With r²SCAN, we obtain for the silicon-zinc pair (Si<sub>Al</sub>–Zn<sub>Al</sub>) in wurtzite AlN (q = 0) a Bader charge of N (one atom 3.2 Å from the defect's centre) of -2.40 e, a Bader charge of N (one atom 3.4 Å from the defect's centre) of -2.25 e, a Bader charge of Al (mean over 2 atoms 3.4 Å from the defect's centre) of 2.42 e and a Bader charge of Al (mean over 4 atoms 4.1 Å from the defect's centre) of 2.41 e. With r²SCAN on r²SCAN+rVV10 geometries, we obtain for an N atom (in C2H6N; bonded to 2 C, and to 2 Cu of the surface; one of 2 alike) of the adsorbed product of the step Ti(NMe2)3* → Ti(NMe2)2* + NMe2* (earlier: Ti(NMe2)4 dissociates at its bond to NMe2) on clean Cu(111) surface (at a coverage of 1.14/nm²) (remark: the product may have lower forms) a Bader charge of N (ground state) of -1.17 e, a Bader charge of N (with the core hole, counting its charge) of -1.16 e and an adsorbate's gain of Bader electrons with the core hole (which overstates the charge transfer) of 0.69.